Simulation summary

## non-crystalline InGaZnO₄, O atom (bonded to 2 In and 1 Ga; 2.81 Å from the defect) at interstitial H (charge +1; as a hydroxyl; nearest metals Zn at 2.3 Å, Zn at 2.3 Å, Zn at 2.5 Å, In at 2.6 Å and Ga at 2.9 Å)
LAK on r2SCAN geometries results
remark: such values missed their lab check; a learned potential made the glass
NQCC C_Q for ¹⁷O: 4.29 MHz